* K2HfTeO6 (Fm-3m): PBEsol formation energy from the elements -2.20 eV atom⁻¹
* K2SiAs2 (Ibam): PBEsol+D3(BJ) formation energy from the elements -0.46 eV atom⁻¹
* Cd7HgTe8 (P3m1): PET-MAD-S 1.6 (machine-learned potential) formation energy from the elements -0.53 eV atom⁻¹
* In₂AlGaSSe₃ (Cm): PET-OMat-S+D3(BJ) (machine-learned potential) formation energy from the elements -0.59 eV atom⁻¹
* In₆PAs₄Sb (P3m1): PET-OMAD-S (machine-learned potential) formation energy from the elements -0.16 eV atom⁻¹
* Ga4PBiSb2 (Pmm2): PBEsol formation energy from the elements -0.11 eV atom⁻¹
* TiNiAl₄ (Amm2): rMS-RPBEl formation energy from the elements -0.37 eV atom⁻¹
* Ga8P7As (P3m1): PBEsol formation energy from the elements -0.39 eV atom⁻¹
* Mo₂Rh (Fd3̄m): HSE06 formation energy from the elements 0.21 eV atom⁻¹
* HSbS₂ (C2/m): LDA (remark: doubtful: it includes the strain energy of another functional's geometry) formation energy from the elements -0.27 eV atom⁻¹
* Au₄Se₄BrCl₃ (P1): rVV10 formation energy from the elements -0.24 eV atom⁻¹
* HfWSe4 (C2/m): r2SCAN (remark: doubtful: it includes the strain energy of another functional's geometry) formation energy from the elements -0.85 eV atom⁻¹